transition-state theory on rev-vdW-DF2 with r²SCAN+rVV10's prefactor predicts that a single Mn adatom on bare GaAs(110) (remark: the same calculation in r2SCAN+rVV10 missed its lab check on barriers) has a surface-diffusion hop rate per path, second-lowest-barrier direction, 25 °C of 2.6e-08 s⁻¹, a surface-diffusion hop rate per path, second-lowest-barrier direction, 100 °C of 0.00028 s⁻¹, a surface-diffusion hop rate per path, second-lowest-barrier direction, 250 °C of 11 s⁻¹ and a surface-diffusion hop rate per path, second-lowest-barrier direction, 400 °C of 3900 s⁻¹.
HSE06 on r²SCAN geometries predicts that a Zn atom (bonded to 5 O; to 4 O without the defect; 3.97 Å from the defect) at interstitial H (charge -1; as H on metal; nearest metals Zn at 1.6 Å, Zn at 1.7 Å, Ga at 3.2 Å, Ga at 3.2 Å and Ga at 3.5 Å) in amorphous Ga-Zn mixed oxide with a molar Ga-to-Zn ratio of 1:1 (remark: such values missed their lab check; a learned potential made the glass; usually not the lowest form at this charge; includes a lasting rearrangement of the glass) has a ⁶⁷Zn NQCC (C_Q) of -21.7 MHz.
HSE06 on r²SCAN geometries predicts that an O atom (bonded to 2 Ga and 1 Zn; 3.37 Å from the defect) at interstitial H (charge +1; as a hydroxyl; nearest metals Ga at 2.4 Å, Zn at 2.5 Å, In at 2.6 Å, In at 2.8 Å and Zn at 3.4 Å) in amorphous In-Ga-Zn oxide (In:Ga:Zn = 1:4:1) (remark: such values missed their lab check; a learned potential made the glass) has an oxygen-17 quadrupolar coupling C_Q of 5.96 MHz.
r²SCAN with HSE06 band edges gives Ag_i in c-boron nitride (remark: a lower state may be missing; the guest may have taken a host atom's site; a further charge may be stable) a q_min (lowest stable charge state) of -1 e.